- InGaZnO4 (amorphous, surface OH: 6.9 nm⁻²), band of the symmetric C-H stretch of CH2 bonded to C and O (3 modes per cell) at the reacting site after the step O-H* + Si(OEt)4 → O-Si(OEt)3* + EtOH, cell area 1.2 nm²: DFT (PBEsol) (remark: one small patch, and a learned potential made the glass; the product may have lower forms) avg. bond length (stretching bonds) 1.106 Å